Ca₄N₂BrI (space group No. 166) | GGA-PBEsol | lowest zone-centre optic mode frequency (negative when imaginary): 57.58 cm^-1
GeBi2S2Te2 (space group Pmm2), at 1 GPa | optB88-vdW | average volume per atom: 31 Å³ per atom
Pt₅Ni₃Si₄ (space group No. 121), I4̄2m ordering, 58% unlike pairs | r2SCAN meta-GGA | average volume per atom: 14 Å³ per atom
Pd₃Ni₅Nb (space group No. 44) | r2SCAN meta-GGA | E_f: -0.1 eV atom⁻¹
BaSrCo2Rh4In8 (space group P2/m) | PET-OMat-S (machine-learned potential) | shear modulus (VRH average): 27.79 GPa | isotropic Young's modulus in the Voigt–Reuss–Hill (VRH) scheme: 72.19 GPa | Hill-averaged Poisson ratio: 0.299 | aggregate compressional wave velocity VP: 3.513 km/s | transverse sound velocity vt of the polycrystalline aggregate: 1.881 km/s | Debye temperature derived from elastic moduli: 222.9 K
MoV₃N₂ (space group No. 156) | PBEsol+DMFT | largest long-lived d-shell local moment in the paramagnetic state: 0.175 μB | largest instantaneous d-shell magnetic moment: 1.813 μB | mass enhancement factor: 1.267
SbIn₃S₄Te₂ (space group No. 8) | PET-MAD-S 1.6 (machine-learned potential) | average volume per atom: 33 Å³ per atom
SrSnZr2O6 (space group R3) | HSE06 hybrid DFT | E_f: -3.0 eV atom⁻¹